crystal & case & theory & remark & result \\
\hline
amorphous mixed oxide of indium, gallium and zinc in the atomic proportions 3:2:1 & Ga atom (neighbours O at 1.82, 1.87 and 1.94 Å; nearest metal Zn at 2.80 Å; 2.2 Å from the defect) with the most spin in its sphere at an O vacancy (charge +1; the missing O was bonded to 1 In and 2 Ga; nearest metals In at 2.1 Å, Ga at 2.2 Å, Ga at 2.4 Å, Ga at 3.2 Å and In at 3.8 Å) & LAK on r²SCAN geometries & not checked against measurements; a learned potential made the glass; the isotropic part lacks core polarization; this form is never the stable one in HSE06 & Ga-69 isotropic HFCC 3286 MHz; smallest-magnitude principal component of the ⁶⁹Ga HFC tensor 3204 MHz; principal value of A(⁶⁹Ga) with the second-largest magnitude 3205 MHz; largest-magnitude principal value of the ⁶⁹Ga hyperfine tensor 3449 MHz \\
substrate-free HfO2 film 8 cation layers thick, cut parallel to the (110) plane of the monoclinic P21/c crystal & surface loading of 3 HF for every 38 Å² of each face & r²SCAN on r²SCAN+rVV10 geometries & not checked against measurements & surface energy σ (mean of both faces, relative to the crystal and free HF at 0 K) -0.97 J/m²; E − E_ref (ref.: bulk monoclinic P21/c with isolated HF at 0 K) -287.6 meV per cation; reaction energy per HF taken up by the bare film (negative if exothermic) -2.077 eV \\